DFT results

amorphous In-Ga-Zn-O (In:Ga:Zn = 5:1:3), O atom (bonded to 2 In and 2 Zn; 3.02 Å from the defect) at an O vacancy holding one H (charge -1; as H on metal; the missing O was bonded to 3 In and 1 Zn; nearest metals In at 1.9 Å, Zn at 2.3 Å, In at 2.3 Å, In at 2.5 Å and In at 3.7 Å)
functional: LAK on r2SCAN geometries
remark: such values missed their lab check; a learned potential made the glass; it may ionize in a larger cell; metals trap two of the electrons, and in HSE06 such forms are almost never as stable as charge +1
¹⁷O quadrupolar coupling constant C_Q: 1.86 MHz